| Compound | Symmetry | System | Theory | Remark | Result |
|---|---|---|---|---|---|
| F-terminated Si(110) (one F per surface Si atom) | - | etch step (*Si)(*SiF)SiF2 + H2O(g) → (*Si)SiF2(OH) + *SiHF (H2O breaking the Si-Si chain bond; once the site has reacted with 1 F2), 1.25 nm² slab model | transition-state theory on RPBE//r2SCAN+rVV10 | r2SCAN+rVV10 missed its lab check on barriers | log10 of the rate of crossing the barrier in s⁻¹ (from the gas at 1 Torr, per free site, 25 °C) -28.3; log10 of the rate of crossing the barrier in s⁻¹ (from the gas at 1 Torr, per free site, 250 °C) -15.4; log10 of the rate of crossing the barrier in s⁻¹ (from the gas at 1 Torr, per free site, 600 °C) -8.4 |
| [Pt(C3H2O4)(OH)(H2O)]- in aqueous media | - | square planar, singlet, ligand bound by 2 carboxyl O; ligand, in any protonation state: malonate | B3LYP-D4/C-PCM with 12 explicit outer waters | - | mean bond length from Pt to the ligand's carboxyl O 2.029 Å; mean bond length from Pt to hydroxide 2.018 Å; mean bond length from Pt to water 2.065 Å; number of hydrogen bonds donated to the outer waters 3; number of hydrogen bonds accepted from the outer waters 7 |
| single Ir adatom at a close-packed step on vicinal Au(100) | - | - | r2SCAN+rVV10 | this method missed its lab check on metal adatoms; probably depends on the cell's size; functionals disagree on its spin; one such structure, met by chance | adsorption energy from the free atom, once it has entered or rearranged the surface -5.605 eV |
| pristine (100) facet of Cu | - | ordered monolayer of the alcohol C12H26O (R-OH → RO* + ½ H2, R = dodecyl), 5.26 molecules/nm², 2 per cell | optB88-vdW on rev-vdW-DF2 geometries | not checked against measurements | reaction energy per molecule (from the uncoated surface and the gas, negative if favourable) -1.85 eV |
| Ru (elemental ruthenium) | P63/mmc, hexagonal | cleavage fracture on a (0001) plane decorated with Te_Ru substitutional defects, Te areal density 3.95 nm⁻², i.e. 1 per 4 in-plane primitive cells, uncharged cell, interlayer spacing 2.13 Å at the cut | DFT (r2SCAN) | - | traction (at a rigid opening of 0.25 Å) 25.1 GPa; traction (at a rigid opening of 0.45 Å) 29.6 GPa; traction (at a rigid opening of 0.5 Å) 29.7 GPa; traction (at a rigid opening of 0.65 Å) 28.7 GPa; traction (at a rigid opening of 0.9 Å) 24.6 GPa; traction (at a rigid opening of 1.4 Å) 15.1 GPa |
| cubic (zinc-blende) ZnS(110) with H2S adsorbed two-thirds molecularly and one-third dissociatively as SH and H, at one molecule per surface Zn site | - | band of the Si-S stretch of SH bonded to Si and Zn (one mode per cell) at the reacting site after the step S-H* + SiMe3(NMe2) → S-SiMe3* + HNMe2, A_cell = 1.2 nm² | DFT-PBEsol | not checked against measurements; the product may have lower forms; rough, from few k-points | infrared intensity (per cell, summed over both in-plane directions) 0.4 km/mol |
| Si-Si bond cleavage by aqueous OH⁻ at SiH2-SiH2 in the SiH2(SiH2)4 ring cluster model of amorphous silicon | - | 3 additional explicit water molecules, 1 M etchant, associative mechanism | ωB97M-V/C-PCM//B3LYP-D4 | this method missed its lab check | Gibbs energy barrier at 25 °C (largest rise from the reactants or any minimum reached first) 49.7 kJ/mol; log10 of the Eyring rate per bond in s⁻¹ (25 °C, 1 mol/L of etchant) 4.1 |
| w-aluminium nitride | - | Y_Al–V_Al, charge -1, spin 1, about Cs symmetry, nucleus: Al with 4 N at 1.87 to 1.89 Å, 1.88 Å from the atom with the most spin, mean of 2 alike | DD-PBE0 on HSE06 geometries | - | net spin on the atom (in its Voronoi cell) 0.005 electrons |
| ordered Hf0.5Zr0.5O2 | Pc, monoclinic | N_i defect, net magnetization 1 μB (q = 0), 0 μB (q = -1) | DD-r2SCAN | such values missed their lab check | relaxation energy (charge 0, from the geometry of charge -1) 1.83 eV; relaxation energy (charge -1, from the geometry of charge 0) 1.72 eV |
| polar Pca2_1 Hf0.5Zr0.5O2(001) slab between the Ta faces of two TaN(111) electrodes shorted together | - | 8 cation planes thick, ordered alloy, rock-salt TaN strained to fit the film, abrupt single-domain model, polarization counted from cubic fluorite, with 1/2 O removed and 1/2 F added for each outermost cation at its top interface, polarized away from the top interface | PBEsol on r2SCAN+rVV10 geometries | not checked against measurements; an electrode reconstructed in the reference capacitor; includes any change in the interface's reconstruction | energy change from the stoichiometric interface (relative to O2 and F2 at 0 K, uncorrected) 0.79 eV per O replaced |
| polar orthorhombic HfO2 (space group Pca2_1) with 6.25% of the cations replaced by Si and 6.25% by Ti | - | zero stress, single Hf28Si2Ti2O64 SQS, single domain, axis 1 ∥ long axis, axis 3 ∥ P (fluorite reference) | r2SCAN+rVV10 | not checked against measurements; the polar phase is strongly distorted | piezoelectric constant d33,f of a clamped film (along c) -7.40 pm/V |
| Be/W co-substituted anatase TiO2 with 1 Be and 1 W on the Ti sublattice per 16 f.u. | - | space group P1, lowest-energy configuration sampled, fully relaxed at zero pressure, a ≤ b in the parent anatase frame, single domain, strain held fixed, 0 K | r2SCAN+rVV10 with PBEsol's Born charges and ε∞ | this method missed its lab check; the cell is polar, so this may be a frozen ferroelectric's response | mean static permittivity 44.0; static permittivity along a 52.2; static permittivity along b 54.8; static permittivity along c 24.9 |
| BN | F-43m | Be on B's site next to interstitial H, charge 0, Cs symmetry, local vibrational mode: the highest of 2, mainly a stretch of N-H | HSE06 at r2SCAN's lattice | rough, as the stretch pulls hard on its neighbours | harmonic wavenumber 3352 cm-1 |
| SiO2 on (001)-oriented Si0.75Ge0.25 strained to match the silicon lattice | - | O atom (bonded to 2 Si at 1.65 Å with an angle of 125°; 2.5 Å from the defect's centre; 1.4 Å into the Si0.75Ge0.25 from the interface) at interstitial H (charge 0; spin moment 1 μB; 0.6 Å into the amorphous SiO2 from the interface) in a stack | HSE06 ΔSCF | atoms' shifts narrowly missed their lab check; one small model of the interface; the alloy is an ordered stand-in; the mean of any spin-split line; includes a wider rearrangement of the stack; includes this model's interface dipole | core-level O 1s binding-energy shift (relative to the mean line inside the amorphous SiO2 without the defect) -1.32 eV |
| wurtzite GaN | P63mc | Mg on Ga's site next to a vacancy of Ga, net spin 2 μB at charge +2 and 1 μB at charge +1 | DD-r2SCAN | the same atoms are lower as another defect; such barriers missed their lab check, and real ones can be far lower | Marcus capture barrier (electron capture at charge +2) 1.76 eV; Marcus capture barrier (hole capture at charge +1) 0.00 eV |
| an interstitial O2 molecule in amorphous In-Ga-Zn oxide (In:Ga:Zn = 4:2:3) | - | at a site beside a void where it rests at charge 0 as a triplet O2 molecule, with O bonded to Zn at 2.32 Å, Zn at 2.37 Å, and O bonded to Zn at 2.23 Å, Fermi level at the conduction band minimum, against O2 gas | DFT (r2SCAN) | a learned potential made the glass; not checked against measurements, and a related check on crystals missed; without dispersion; one site in one model; in a larger cell the conduction band may take its electrons | formation energy (charge -2) 0.32 eV |
| CoSi2 (cobalt disilicide) | Fm-3m, cubic | H_i defect, most favorable position, H 1-fold coordinated by Co, with respect to H in gaseous H2 | DFT (r2SCAN) | not checked against measurements | solution energy (without zero-point energy) 0.91 eV; solution energy (with zero-point energy) 0.98 eV |
| Fe_4 cluster adsorbed on a freestanding MoS2 monolayer with a top-side S vacancy concentration of 1/16 | - | lowest-energy isomer identified, without surface reaction | r2SCAN+rVV10 | this method missed its lab check; each separated part has a vacancy of its own; rests on an intact structure that is metastable against reacting with the surface | binding energy per atom against isolated adatoms (positive if bound) -0.37 eV; energy to detach one atom as an isolated adatom -0.21 eV; energy to split into adsorbed clusters of 2 and 2 atoms 0.71 eV |
| HfC (hafnium(IV) carbide) | Fm-3m, cubic | Zn dissolved, rich limits from the elemental reference phases or the onset of spontaneous vacancy formation, neglecting secondary compound phases | optB86b-vdW on r2SCAN geometries | the same calculation in r2SCAN missed its lab check | equilibrium activation energy of diffusion by Hf vacancies, from its most stable site (Hf-rich) 14.76 eV; equilibrium activation energy of diffusion by C vacancies, from its most stable site (Hf-rich) 3.63 eV; equilibrium activation energy of diffusion by Hf vacancies, from its most stable site (C-rich) 10.51 eV; equilibrium activation energy of diffusion by C vacancies, from its most stable site (C-rich) 5.04 eV |
| reaction MoCp(CO)2(NO)* → Mo(CO)2(NO)* + (Cp)* on Mo(321) precovered with 10.8 O per nm² | - | lateral cell area: 1.67 nm² | rev-vdW-DF2 | this method missed its lab check on clean surfaces' barriers; the surface itself rearranges; the layer rearranges into a higher form than its reference, and a lower one may exist; only an estimate, as no saddle converged | activation barrier from the adsorbed reactant 2.59 eV; energy of the transition state relative to the gas-phase reactant -0.54 eV |
| amorphous indium gallium oxide with an atomic In:Ga ratio of 1:2 | - | In atom (with a share of the trapped electrons; neighbours O at 2.06, 2.13, 2.15 and 2.45 Å; nearest metal Ga at 2.82 Å; 1.82 Å from the defect) at an O vacancy (charge 0; the missing O was bonded to 2 In and 2 Ga; nearest metals Ga at 1.5 Å, In at 1.8 Å, In at 2.2 Å, Ga at 2.5 Å and Ga at 3.7 Å) | LAK on r2SCAN geometries | such values missed their lab check, which had only other elements; a learned potential made the glass | quadrupole coupling C_Q of ¹¹⁵In 358 MHz; field-gradient asymmetry η 0.66 |
| non-crystalline In2O3 | - | In atom (bonded to 5 O; to 6 O without the defect; 3.75 Å from the defect) at an O vacancy (charge +2; the missing O was bonded to 3 In; nearest metals In at 2.3 Å, In at 2.3 Å, In at 2.6 Å, In at 3.0 Å and In at 3.5 Å) | DFT (r2SCAN) | such values missed their lab check, which had only other elements; a learned potential made the glass; includes a lasting rearrangement of the glass | quadrupole coupling C_Q of ¹¹⁵In 289 MHz; field-gradient asymmetry η 0.49 |
| Ge(100)-p(2×2) (clean, buckled dimers) | - | band of the Mo-O stretch of O bonded to Ge and Mo (one mode per cell) at the reacting site before the step MoO2Cl* → MoO2* + Cl* (earlier: MoO2Cl2 dissociates at its bond to Cl), A_cell = 1.3 nm² | r2SCAN+rVV10 | not checked against measurements | infrared intensity (per cell, field normal to the surface) 0.0 km/mol |
| 4H-carborundum | P63mc, hexagonal | Ca_Si defect, 4H polytype, charge +1, spin 3/2, on the quasi-cubic site of Si, about Cs symmetry, nucleus: Ca with 5 C at 2.24 to 2.98 Å, part of the defect, 2.25 Å from the atom with the most spin | DD-PBE0 on HSE06 geometries | a state with opposed spins is lower; the ground state is unsure; the isotropic part lacks core polarization | isotropic ⁴³Ca hyperfine coupling a 4.73 MHz; axial ⁴³Ca hyperfine coupling b (A∥ = a + 2b) 0.52 MHz |
| bare β-Si3N4(0001) | - | intact adsorbed Mo(CO)6, coverage 0.67 per nm² | r2SCAN on r2SCAN+rVV10 geometries | the surface is metastable, as it has a lower form; at best metastable, as a reacted form is lower | shift of the vacuum level by the adsorbate (relative to the adsorbate-free surface) -0.10 eV |
| H interstitial in 4:1:1 (In:Sn:Zn) amorphous In-Sn-Zn oxide | - | 150-atom cell, configuration 5, Fermi energy at the conduction band edge, ½H2 reference | DD-PBE0 | a learned potential made the glass; not checked against measurements; includes a lasting rearrangement of the glass | formation energy at the most stable site (charge -1, as a hydroxyl beside two trapped electrons) -0.11 eV |
| RuAl (ruthenium monoaluminide) | Pm-3m, cubic | vanadium diffusing by the vacancy mechanism, from substitutional V on the Ru sublattice plus an Ru vacancy, the most stable pair having V on an Al site | RPBE on r2SCAN geometries | not checked against measurements; the host rearranges differently round the pair and the lone vacancy | solute-vacancy binding energy (positive if they attract) 0.51 eV |
| clean (110) facet of NiAl | - | ordered monolayer of the thiol C10H5F17S (R-SH → RS* + ½ H2, R = 1H,1H,2H,2H-perfluorodecyl), 2.47 molecules/nm², 2 per cell | r2SCAN+rVV10 on rev-vdW-DF2 geometries | this kind of calculation missed its lab check; such changes were mostly too negative | change in work function on coating -0.02 eV |
| clean (110) facet of RuO2 | - | ordered monolayer of the carboxylic acid C5H10O2 (R-COOH → RCOO* + H*, R = butyl, H* on a surface anion), 2.55 molecules/nm², 1 per cell | r2SCAN+rVV10 on rev-vdW-DF2 geometries | this kind of calculation missed its lab check; r2SCAN+rVV10's magnetism here may be an artefact; such changes were mostly too negative; without spin, though the layer may be magnetic | change in work function on coating -0.90 eV |
| amorphous SiO2 with surface densities of 2.1 OSi(CH3)3 and 2.1 OH per nm² | - | surface O atom (bonded to H and Si, and to Hf of the adsorbate; donating an H bond to O; 2.7 Å below the adsorbate-free surface's top heavy atom; one of 2 alike) beside intact adsorbed HfBr4, surface coverage 0.69 nm⁻² | r2SCAN ΔSCF on r2SCAN+rVV10 geometries | its lab check passed, but had no case like this; one small patch, and a learned potential made the glass; the surface is metastable, as it has a lower form | core-level O 1s binding energy (from the vacuum level of the adsorbate-free surface, calibrated to one measured line) 538.13 eV; core-level O 1s binding-energy shift (relative to the substrate's own line) 0.55 eV; initial-state part of the O 1s shift (relative to the substrate's own line) 0.54 eV; final-state (screening) part of the O 1s shift (relative to the substrate's own line) 0.01 eV |
| wet-etch step in which aqueous F⁻ breaks the Sn-N bond of Sn(OH)3-NHSn(OH)3 (a surface cluster model of surface-oxidized tin nitride) | - | microsolvated by 3 extra waters, 1 mol/L etchant, metal binds the entering ligand first | ωB97M-V/C-PCM//B3LYP-D4 | this method missed its lab check; the change with temperature is unreliable; the metal has fewer neighbors than in many solids, so may react far more easily than its film; the metal may hold too few waters; ωB97M-V's barriers on metals are below measured ones; forms with a further bridge, which can be much lower, were left out | log10 of the Eyring rate per bond in s⁻¹ (80 °C, 1 mol/L of etchant) 3.6 |
| 5-layer stack of InSe in AbbA BccB CaaC BccB AbbA stacking | - | sites labeled bottom to top, uppercase for anions and lowercase for cations | HSE06 on r2SCAN+rVV10 geometries | not checked against measurements | conduction band minimum relative to the vacuum above (at Γ) -4.456 eV; share of the conduction band minimum on layer 1 from the bottom 12 %; share of the conduction band minimum on layer 2 from the bottom 23 %; share of the conduction band minimum on layer 3 from the bottom 29 %; share of the conduction band minimum on layer 4 from the bottom 23 %; share of the conduction band minimum on layer 5 from the bottom 12 % |